First-principles data

## Zr2TiNbN4(110) surface [P4mm, No. 99], thickness t = 6.7 Å
HSE06 hybrid DFT results
remark: doubtful: it includes the strain energy of another functional's geometry
surface formation energy: 1.37 J/m²

## NbRu3Co2Al4(110) surface [P4mm, No. 99], thickness t = 4.2 Å
MACE-MPA-0 (machine-learned potential) results
surface formation energy: 2.02 J/m²

## Sr2PdAg [Fm-3m], (110) surface, 10.6 Å film
PET-MAD-S 1.6 (machine-learned potential) results
surface formation energy: 0.58 J/m²

## BaZnAl3(100) surface [I-4m2, No. 119], thickness t = 8.9 Å
HSE06 hybrid DFT results
remark: doubtful: it includes the strain energy of another functional's geometry
surface formation energy: 0.87 J/m²

## AcCuTeO6(11-20) surface [P312, No. 149], thickness t = 5.2 Å
r2SCAN meta-GGA results
surface formation energy: 1.04 J/m²

## LaAu2In2(100) surface [I4/mmm, No. 139], thickness t = 4.4 Å
SOGGA results
remark: doubtful: it includes the strain energy of another functional's geometry
surface formation energy: 1.08 J/m²

## SrPbSe2 [P4/mmm], (110) surface, 18.4 Å film
vdW-DF3-opt2 results
remark: doubtful: it includes the strain energy of another functional's geometry
surface formation energy: 0.31 J/m²

## BaMnFeAs2(100) surface [I-4m2, No. 119], thickness t = 7.9 Å
WC results
remark: doubtful: it includes the strain energy of another functional's geometry
surface formation energy: 0.97 J/m²

## scandium monosulphide(11-20) surface [P63/mmc, No. 194], thickness t = 9.0 Å
r2SCAN meta-GGA results
surface formation energy: 1.20 J/m²

## BaPtAl2(001) surface [Cmcm, No. 63], thickness t = 7.3 Å
HSE12s results
remark: doubtful: it includes the strain energy of another functional's geometry
surface formation energy: 1.01 J/m²

## NbNiGe(100) surface [Pnma, No. 62], thickness t = 9.4 Å
r2SCAN meta-GGA results
surface formation energy: 2.72 J/m²

## CoGaGe(100) surface [P4/nmm, No. 129], thickness t = 3.9 Å
DFT (PBEsol) results
surface formation energy: 1.49 J/m²

## Ru4Ir4Ni(001) surface [I4/mmm, No. 139], thickness t = 5.6 Å
HSE06 hybrid DFT results
remark: doubtful: it includes the strain energy of another functional's geometry
surface formation energy: 3.37 J/m²

## La4YSe5(001) surface [I4/m, No. 87], thickness t = 6.0 Å
HSE12s results
remark: doubtful: it includes the strain energy of another functional's geometry
surface formation energy: 0.44 J/m²

## Ba2Y2Bi2S(100) surface [I4/mmm, No. 139], thickness t = 12.9 Å
r2SCAN meta-GGA results
surface formation energy: 0.59 J/m²

## Pb2PdCl6 [P21/c], (001) surface, 8.1 Å film
r2SCAN+rVV10 results
remark: doubtful: it includes the strain energy of another functional's geometry
surface formation energy: 0.28 J/m²

## Ni3In4 [C2/m], (110) surface, 7.8 Å film
MACE-MPA-0 (machine-learned potential) results
surface formation energy: 0.94 J/m²

## TaNbPd(100) surface [P4/nmm, No. 129], thickness t = 8.2 Å
HSEsol+SOC results
remark: doubtful: it includes the strain energy of another functional's geometry
surface formation energy: 2.85 J/m²

## Sc2Zr2O7 [C2/m], (110) surface, 10.6 Å film
MACE-MPA-0 (machine-learned potential) results
remark: doubtful: the cells may differ in a second way, such as a distortion that only some of them made, so their differences needn't come from the stated change
surface formation energy: 0.68 J/m²

## CaNiAsN(100) surface [P4/nmm, No. 129], thickness t = 3.7 Å
BEEF-vdW results
remark: doubtful: it includes the strain energy of another functional's geometry
surface formation energy: 0.95 J/m²

## ScAuAgGa(110) surface [F-43m, No. 216], thickness t = 9.2 Å
vdW-DF results
remark: doubtful: it includes the strain energy of another functional's geometry
surface formation energy: 0.95 J/m²

## SrGa2Si2(11-20) surface [P-3m1, No. 164], thickness t = 6.3 Å
MS-PBEl results
remark: doubtful: it includes the strain energy of another functional's geometry
surface formation energy: 0.63 J/m²

## AgCu3(100) surface [P4/nmm, No. 129], thickness t = 4.1 Å
EAM (force field) results
surface formation energy: 1.33 J/m²

## PtNiZn3(110) surface [C2/c, No. 15], thickness t = 8.2 Å
DFT-LDA results
remark: doubtful: it includes the strain energy of another functional's geometry
surface formation energy: 1.69 J/m²